* SrBi2HfO6 (space group R3, #146), 4 GPa: r2SCAN+D3(BJ) (remark: without LO-TO splitting) highest phonon wavenumber at q = 0 (without LO–TO splitting) 653 cm^-1
* TaWRu4 (space group Cmmm, #65): PET-OMat-S (machine-learned potential) (remark: without LO-TO splitting) highest phonon wavenumber at q = 0 (without LO–TO splitting) 256 cm^-1
* Sn2Pb3Si3 (space group Cmm2, #35): DFT-PBEsol (remark: without LO-TO splitting) highest phonon wavenumber at q = 0 (without LO–TO splitting) 371 cm^-1
* EuSc2O4I (space group P4/mmm, #123): DFT-r2SCAN (remark: without LO-TO splitting) highest phonon wavenumber at q = 0 (without LO–TO splitting) 560 cm^-1
* Ni6Ga4AlTl (space group I4/mmm, #139): DFT-HSE06 (remark: without LO-TO splitting) highest phonon wavenumber at q = 0 (without LO–TO splitting) 242 cm^-1
* CoSn2 (space group I4/mcm), +2.4% uniaxial strain along [100], other dimensions held: DFT-PBEsol (remark: without LO-TO splitting) highest phonon wavenumber at q = 0 (without LO–TO splitting) 220 cm^-1
* CsKRb2Li4Te4 (space group I4mm, #107), (001) plane strained biaxially by -1.5%: DFT-PBEsol (remark: without LO-TO splitting) highest phonon wavenumber at q = 0 (without LO–TO splitting) 327 cm^-1
* BaCa2MgSi2O8 (space group P-3, #147): DFT-PBEsol (remark: without LO-TO splitting) highest phonon wavenumber at q = 0 (without LO–TO splitting) 984 cm^-1